First-principles data

Tl$_{4}$YAgTe$_{4}$ [P2$_{1}$/m] by r²SCAN+rVV10 → calculated band gap 0.72 eV